Calculated properties

formula & case & method & remark & ¹¹⁵In nuclear quadrupole coupling constant (C_Q) [MHz] & EFG asymmetry parameter η \\
\hline
a-InGaZnO4 (cooling rate 3 K/ps) & In atom (bonded to 6 O; 3.70 Å from the defect) at an O vacancy holding one H (charge +1; as H on metal; the missing O was bonded to 2 Ga and 1 Zn; nearest metals Ga at 1.8 Å, Ga at 2.0 Å, Zn at 2.7 Å, Zn at 2.9 Å and Zn at 3.2 Å) & r2SCAN & such values missed their lab check, which had only other elements; a learned potential made the glass & 188 & 0.70 \\